r²SCAN ΔSCF on r²SCAN+rVV10 geometries gives a C atom (in C11H24HfN3; bonded to 3 H and N; C-N 1.46 Å; one of 4 alike) of reacted HfCp(NMe2)3 (turned into C11H24HfN3 (with H from the slab, on Hf and O)) on surface-hydroxylated m-HfO<sub>2</sub>(001) (7.6 OH_br/nm²) (at a coverage of 0.95/nm²) (remark: its lab check passed, but had no case like this; other products may be lower) an E<sub>B</sub>(C 1s) (adsorbate-free surface E<sub>vac</sub> = 0, calibrated to one experimental line) of 291.00 eV.
RPBE//r²SCAN+rVV10 predicts that the reaction Bi(CH3)3(g) → Bi(CH3)2* + CH3* (dissociative adsorption; Bi(CH3)2 goes to the In atom and CH3 to the P atom) at the two atoms of one dimer (bare In and bare P) on clean InP(001)-2×4 mixed-dimer model (calculated in a cell of 2.77 square nanometers) (remark: not checked against measurements) has an adsorption energy E<sub>ads</sub> of the reactant (negative = exothermic) of -0.09 eV and a reaction energy relative to the separated reactants of -0.74 eV.
DFT-r2SCAN predicts that an O atom (bonded to 2 In and 2 Zn; 3.74 Å from the defect) at interstitial H (charge -1; as H on metal; nearest metals Zn at 1.7 Å, In at 1.9 Å, Zn at 2.7 Å, Zn at 2.8 Å and Zn at 3.0 Å) in amorphous In-Zn oxide (In:Zn = 1:5) (remark: such values missed their lab check; a learned potential made the glass; usually not the lowest form at this charge; includes a lasting rearrangement of the glass) has a NQCC C_Q for ¹⁷O of -2.84 MHz and a quadrupole asymmetry parameter η of 0.62.
r²SCAN+rVV10 gives a free-standing (101) film of 6 cation layers cut from rutile (P42/mnm) GeO2 (2×1 cell, with 2 × (O added as a peroxide) on each face per 46 Å² cell) (remark: not checked against measurements) an out-of-plane distance between metal-ion layers 1 and 2, numbered from each free surface and averaged over the two of 2.454 Å, an out-of-plane distance between metal-ion layers 2 and 3, numbered from each free surface and averaged over the two of 2.407 Å and an out-of-plane distance between metal-ion layers 3 and 4, numbered from each free surface and averaged over the two of 2.408 Å.
LAK on r²SCAN geometries gives a Ga atom (bonded to 4 O; 3.76 Å from the defect) at an O vacancy holding one H (charge +1; as H on metal; the missing O was bonded to 1 In and 2 Ga; nearest metals Ga at 1.7 Å, Ga at 1.8 Å, In at 2.6 Å, Ga at 3.3 Å and In at 3.7 Å) in amorphous In-Ga-O with In:Ga = 1:5 (remark: such values missed their lab check; a learned potential made the glass) a ⁷¹Ga QCC (C_Q) of 15.9 MHz.
transition-state theory on HSE06-D3(BJ)//r²SCAN+rVV10 with a CCSD(T) cluster correction predicts that the etch step (*O)SiCl3 + HCl(g) → *OH + SiCl4(g) (HCl breaking the last Si-O back bond; once the site has reacted with 1 HCl) on low-quartz SiO<sub>2</sub> (0001) surface covered with geminal silanols at 9.7 OH groups per nm² (computational cell spanning 1.44 nm² in the surface plane) (remark: r2SCAN+rVV10 missed its lab check on barriers; a higher saddle may lie on the way) has a log₁₀[r(1 Torr, 25 °C)/s⁻¹] for reaction from the gas phase (r per free site) of -34.4, a log₁₀[r(1 Torr, 250 °C)/s⁻¹] for reaction from the gas phase (r per free site) of -18.8, a log₁₀[r(1 Torr, 600 °C)/s⁻¹] for reaction from the gas phase (r per free site) of -10.4, a log10 k (k in s⁻¹, reaction from the adsorbed state, 25 °C) of -29.9, a log10 k (k in s⁻¹, reaction from the adsorbed state, 250 °C) of -12.1 and a log10 k (k in s⁻¹, reaction from the adsorbed state, 600 °C) of -2.7.
rev-vdW-DF2//r²SCAN+rVV10 predicts that SiH<sub>3</sub>(NiPr<sub>2</sub>) adsorption on OH- and H-covered Ge(100)-2×1, one OH and one H per dimer, all OH on the same side of the row (molecular adsorbate, areal density 0.78 nm⁻²) (remark: not checked against measurements; at best metastable, as a reacted form is lower in r2SCAN+rVV10) has an adsorption energy, negative when adsorption is favourable of -0.69 eV.
rev-vdW-DF2 gives the band of the bend of NH bonded to three Al (mixed with the Mo-O stretch of O bonded to Mo; the highest in wavenumber of 3 such; one mode per cell) at the reacting site after the step O-H* + MoO2Cl2 → O-MoO2Cl* + HCl on AlN(10-10), with one OH on each top Al and one H on each top N (0.9 nm² cell) (remark: the product may have lower forms) a harmonic vibrational frequency of 970 1/cm.
TASK on r²SCAN geometries gives 4H-SiC (P63mc) with Cd on 6.25% of the C sites (3.0×10²¹ cm⁻³) (periodic array of neutral dopants, site beside 4 Si (hexagonal), at the undoped r2SCAN lattice, site symmetry 3m, no spin-orbit coupling) (remark: not checked against measurements; the structure may be peculiar to so small a cell; another form is close in energy, and other methods may prefer it) a calculated average energy of the lowest dopant band in the gap above the VB edge of 0.81 eV, a calculated bottom of the lowest-lying impurity band within the bandgap, relative to the VBM of 0.36 eV, a calculated top of the lowest impurity band in the gap above the valence band edge of 1.10 eV, an occupation of the lowest impurity band in the band gap of 100 %, a fraction on Cd of the lowest impurity band in the gap of 20 % and a percentage of the lowest in-gap impurity band on the neighbors of Cd of 30 %.
r²SCAN+rVV10 gives a freestanding (100)-oriented tetragonal Hf<sub>0.5</sub>Zr<sub>0.5</sub>O<sub>2</sub> (P42/nmc) thin film with a thickness of 8 cation layers (indexed with a = 3.6 Å, b = 3.6 Å, c = 5.2 Å, alternating Hf/Zr planes, -3% in-plane biaxial strain, unpassivated) (remark: not checked against measurements; the film left that phase as it relaxed, and what it became depends on the search) an out-of-plane distance between metal-ion layers 1 and 2, numbered from each free surface and averaged over the two of 1.837 Å, an out-of-plane distance between metal-ion layers 2 and 3, numbered from each free surface and averaged over the two of 2.010 Å, an out-of-plane distance between metal-ion layers 3 and 4, numbered from each free surface and averaged over the two of 2.023 Å and an out-of-plane distance between metal-ion layers 4 and 5, numbered from each free surface and averaged over the two of 1.969 Å.
rev-vdW-DF2 gives the reaction SiH2I2* → SiH2I* + I* on Ru/Si-terminated CsCl-type RuSi(110) precovered with 12.3 F per nm² (0.97 nm² cell) (remark: this method missed its lab check on clean surfaces' barriers; the surface itself rearranges; the layer rearranges into a lower form than its reference; an adsorbed state may be short-lived; it may split as it lands; the layer has a lower arrangement that the search missed; counts from the reactant's rearranged layer; the top may be too high, as its layer is in a higher form than the reactant's; may include a further rebuilding of the surface; only an estimate, as no saddle converged; further bonds break past the saddle) a transition-state energy relative to the adsorbed reactant of 1.53 eV.
r²SCAN with semicore states gives an O atom (bonded to 2 Ga and 1 Zn at 1.87 to 1.94 Å) in amorphous Ga-Zn-O with Ga:Zn = 1:1 (melt-quench model no. 7, without defects) (remark: such values missed their lab check; a learned potential made the glass) a NQCC C_Q for ¹⁷O of -3.50 MHz.
r²SCAN molecular dynamics predicts that the recoil ejection of SiHO from the surface of Si<sub>0.5</sub>Ge<sub>0.5</sub>(100)-(2×1) with one H on each dimer atom, then O added at 0.8 per nm² (kick along the outward normal to the group SiHO as a whole with ligands that it shared with its neighbours, which has 1 Si-Si, 1 Si-Ge and 1 O-Si bonds to the surface and whose Si lies 1.38 Å below the highest atom, 1.22 nm² cell at 0 K, one trajectory after a recoil of 10.59 eV) has a magnetic moment enclosed by the atom-centred spheres of the SiHO at a simulation time of 8.12 fs of 0.00 Bohr magnetons, a magnetic moment enclosed by the atom-centred spheres of the SiHO at a simulation time of 17.01 fs of 0.00 Bohr magnetons, a magnetic moment enclosed by the atom-centred spheres of the SiHO at a simulation time of 27.51 fs of 0.00 Bohr magnetons, a magnetic moment enclosed by the atom-centred spheres of the SiHO at a simulation time of 41.01 fs of 0.02 Bohr magnetons, a magnetic moment enclosed by the atom-centred spheres of the SiHO at a simulation time of 54.51 fs of 0.00 Bohr magnetons and a magnetic moment enclosed by the atom-centred spheres of the SiHO at a simulation time of 71.01 fs of 0.00 Bohr magnetons.
B2GP-PLYP-D3(BJ)//ωB97X-D3(BJ) gives the gas-phase ion-pair formation e⁻ + GeH(NMe2)2 → GeH(NMe2)⁻ + NMe2⁺ (rearranged) + e⁻ (remark: not checked against measurements) a 0 K thermochemical threshold energy of 6.84 eV.
DFT-r2SCAN predicts that Ga on Si's site next to Ga on Si's site in diamond cubic Si in Fd-3m (net spin 0 μB at charge 0 and 1 μB at charge -1) (remark: such values missed their lab check) has a structural relaxation energy of the q = 0 state from the atomic positions of the q = -1 state of 0.13 eV, a Huang–Rhys S of the final charge state 0 after a vertical transition at the geometry of charge state -1 of 8.4, a 1D effective phonon energy ħΩ, charge 0, 0/-1 CCD of 15 meV, a structural relaxation energy of the q = -1 state from the atomic positions of the q = 0 state of 0.23 eV, a Huang–Rhys S of the final charge state -1 after a vertical transition at the geometry of charge state 0 of 9.7 and a 1D effective phonon energy ħΩ, charge -1, 0/-1 CCD of 23 meV.
LAK on r²SCAN geometries gives a Zn atom (neighbours O at 1.91, 1.99 and 1.99 Å; H at 1.76 Å; nearest metal In at 2.93 Å; 1.76 Å from the defect) at an O vacancy with one H 3.3 Å away (charge 0; as H on metal; the missing O was bonded to 1 In, 1 Ga and 1 Zn; the metals nearest to the vacant site are In at 1.7 Å, Zn at 2.1 Å, In at 2.2 Å, Ga at 3.4 Å and In at 3.5 Å) in amorphous oxide with a metal composition of In:Ga:Zn = 2:1:2 (remark: not checked against measurements; a learned potential made the glass; the isotropic part lacks core polarization; this form is never the stable one in HSE06) an isotropic value of the ⁶⁷Zn hyperfine A tensor of -14.5 MHz, a smallest-magnitude principal component of the zinc-67 hyperfine interaction of -12.5 MHz, a principal ⁶⁷Zn hyperfine coupling constant of intermediate magnitude of -14.2 MHz and a principal value of A(⁶⁷Zn) with the largest magnitude of -16.9 MHz.
r²SCAN ΔSCF on r²SCAN+rVV10 geometries predicts that a surface Zr atom (bonded to 6 O, and to P of the adsorbate; 1.6 Å below the adsorbate-free surface's top heavy atom) beside intact adsorbed PH3 on surface-hydroxylated m-ZrO<sub>2</sub>(-111) (4.5 OH_br/nm²) (at a coverage of 0.75/nm²) (remark: its lab check passed, but had no case like this; less sure for a transition metal in a compound) has a ΔBE(Zr 3d5/2) vs. the substrate peak of -0.27 eV, an initial-state term of ΔE<sub>B</sub>(Zr 3d5/2) relative to the substrate line of -0.35 eV and a final-state term of ΔE<sub>B</sub>(Zr 3d5/2) relative to the substrate peak of 0.08 eV.
r²SCAN on r²SCAN+rVV10 geometries gives a surface N atom (bonded to 5 Ta, and to Si of the adsorbate; 0.6 Å below the adsorbate-free surface's top heavy atom) beside intact adsorbed SiH3(NiPr2) on uncovered, distorted (100) face of TaN in its cubic phase (at a coverage of 0.65/nm²) (remark: the thin slab distorts; the surface is metastable, as it has a lower form; at best metastable, as a reacted form is lower) a ground-state partial charge on N from Bader analysis of -2.00 e and a net Bader charge of the core-ionized nitrogen atom, core-hole charge included of -1.60 e.
detailed balance with unit sticking on RPBE//rev-vdW-DF2 gives CH<sub>3</sub>CH(CH<sub>3</sub>)NCHCH<sub>3</sub>/Ni<sub>2</sub>Al<sub>3</sub>(10-11) (Al-terminated) (remark: the same calculation in rev-vdW-DF2 missed its lab check on binding energies) a lg(k<sub>des</sub>/s⁻¹) at T = 200 °C of 8.1, a lg(k<sub>des</sub>/s⁻¹) at T = 300 °C of 10.0 and a lg(k<sub>des</sub>/s⁻¹) at T = 400 °C of 11.2.
r²SCAN with a full core hole predicts that an O atom (neighbours Ga at 1.93 Å (which has 4 O), Zn at 2.09 Å (5 O), In at 2.15 Å (5 O), In at 2.18 Å (6 O)) in amorphous oxide with a metal composition of In:Ga:Zn = 5:1:3 (quenched structure 2, no defects, broadening of 1 eV, energy axis shifted so the ZnO peak matches experiment) (remark: not checked against measurements; a learned potential made the glass) has an O K-edge absorption cross section at the 1st of 3 peaks of 1.02 Mb, a cross section at the 2nd of 3 maxima in the O K-edge NEXAFS of 0.90 Mb and a peak absorption cross section σ<sub>peak</sub> at the oxygen K edge (3rd peak out of 3) of 0.88 Mb.
r²SCAN+rVV10 on rescaled r²SCAN geometries predicts that Br migration by the interstitial mechanism in WN in Pm-3m (at rest Br takes a site of N and pushes that atom out) (remark: not checked against measurements; the lowest interstitial has a host atom off its site, which may take a high barrier to reach; in the undisturbed crystal it would dissolve less, bind to vacancies much more strongly and perhaps move faster; the small cell strains the interstitial, raising its energy; a lower path may have been missed) has a classical energy barrier to three-dimensional migration (no ZPE) of 5.04 eV and a 3D diffusion barrier with r2SCAN zero-point correction of 5.02 eV.
r²SCAN on PBEsol geometries predicts that randomly distributed substitutional Al on Si sites in NiSi in Pnma (concentration 24% on the silicon sublattice, 12.0 per 100 sites overall) (remark: a cell changed shape, which a film might not allow) has an approximate percentage of the projected density of states at E<sub>F</sub> on Ni atoms of 84 %, an approximate percentage of the projected density of states at E<sub>F</sub> on Si atoms of 14 % and an approximate percentage of the projected density of states at E<sub>F</sub> on Al atoms of 3 %.
DFT-r2SCAN gives an O atom (bonded to 2 Ga and 2 Zn; to 2 Ga and 1 Zn without the defect; 2.42 Å from the defect) at interstitial H (charge -1; as H on metal; nearest metals Ga at 1.7 Å, Zn at 1.7 Å, Ga at 2.4 Å, In at 2.9 Å and In at 2.9 Å) in amorphous oxide with a metal composition of In:Ga:Zn = 3:2:1 (remark: not checked against measurements; a learned potential made the glass; usually not the lowest form at this charge; without the cell's charged background, about 0.2 eV higher per unit of positive charge; with the core hole its sign may differ) an O 1s BE shift (initial state only) vs. mean O BE of the defect-free film of 0.06 eV and a defect-induced initial-state shift in the O 1s binding energy of the same atom of 0.00 eV.
DD-RSH-CAM predicts that the point defect Sc<sub>Zn</sub> in zinc-blende SeZn (remark: a further charge may be stable; this method missed its lab check) has a max. stable charge state q of 1 e and a lower limit of the stable charge states of 0.00 e.